crystal; symmetry; system; theory; density of electronic states g(E) within roughly 0.2 eV on either side of the Fermi level [states/eV per atom]
B11 ZrAg(110); P4/nmm; 9.7 Å thick film; LDA; 0.814